Computed values

Within r2SCAN+rVV10, CaSO₄·2H₂O gypsum is found to have a gap slope with pressure of 125 meV/GPa, a calculated gap slope with log volume of -5.03 eV, a calculated least direct gap slope with log volume of -5.03 eV and a hydrostatic bulk modulus of 40.3 GPa. When it is measured, the bulk modulus is 42.5 GPa (gypsum, single crystal, 298 K, adiabatic).
Within r2SCAN+rVV10, PdSiSe3 (space group C2/m) is found to have a gap slope with pressure of -131 meV/GPa, a calculated gap slope with log volume of 2.82 eV, a calculated least direct gap slope with log volume of 3.08 eV and a hydrostatic bulk modulus of 21.4 GPa.
Within r2SCAN+U+rVV10, FeWCl5 (space group C2/c) is found to have a gap slope with pressure of -43.8 meV/GPa, a calculated gap slope with log volume of 0.86 eV, a calculated least direct gap slope with log volume of 0.85 eV, a log moment slope with log volume of 0.08 and a hydrostatic bulk modulus of 19.6 GPa.
matlockite-type bismuth oxyiodide was studied in r2SCAN+rVV10, where its gap slope with pressure equals 41.6 meV/GPa, its calculated gap slope with log volume equals -1.17 eV and its hydrostatic bulk modulus equals 28.2 GPa.
Within r2SCAN+U, monoclinic CoBa₃O₄ (space group C2/c) is found to have a gap slope with pressure of -14.0 meV/GPa, a calculated gap slope with log volume of 1.07 eV, a calculated least direct gap slope with log volume of 0.39 eV, a log moment slope with log volume of 0.08 and a hydrostatic bulk modulus of 76.0 GPa.
hexagonal magnesium boron nitride was studied in r²SCAN, where its gap slope with pressure equals 12.3 meV/GPa, its calculated gap slope with log volume equals -1.33 eV, its calculated least direct gap slope with log volume equals -1.33 eV and its hydrostatic bulk modulus equals 108 GPa.
Within r²SCAN, tetragonal Cu₂LaO₄ (space group I4₁/a) is found to have a gap slope with pressure of -5.7 meV/GPa, a calculated gap slope with log volume of 0.88 eV, a calculated least direct gap slope with log volume of 0.90 eV, a log moment slope with log volume of 0.12 and a hydrostatic bulk modulus of 152 GPa.
hexagonal GaAuO₂ (space group P6₃/mmc) was studied in r²SCAN, where its gap slope with pressure equals 12.1 meV/GPa, its calculated gap slope with log volume equals -2.10 eV, its calculated least direct gap slope with log volume equals -4.57 eV and its hydrostatic bulk modulus equals 173 GPa.
Within r2SCAN+U, monoclinic CrMn₂O₄ (space group C2/c) is found to have a gap slope with pressure of -4.7 meV/GPa, a calculated gap slope with log volume of 0.81 eV, a calculated least direct gap slope with log volume of 0.93 eV, a log moment slope with log volume of 0.20 and a hydrostatic bulk modulus of 171 GPa.
monoclinic MgCu₂SiSe₂S₂ (space group C2) was studied in r²SCAN, where its gap slope with pressure equals 70.8 meV/GPa, its calculated gap slope with log volume equals -5.19 eV, its calculated least direct gap slope with log volume equals -5.19 eV and its hydrostatic bulk modulus equals 73.4 GPa.
Within r2SCAN+rVV10, orthorhombic Au₂SiS₃ (space group Cmc2₁) is found to have a gap slope with pressure of -207 meV/GPa, a calculated gap slope with log volume of 4.59 eV, a calculated least direct gap slope with log volume of 3.13 eV and a hydrostatic bulk modulus of 22.2 GPa.
Within r²SCAN, tetragonal ordered Cu₂Cd₀.₅Zn₀.₅SnS₄ (space group P4̄2m) is found to have a gap slope with pressure of 39.8 meV/GPa, a calculated gap slope with log volume of -2.96 eV and a hydrostatic bulk modulus of 74.4 GPa.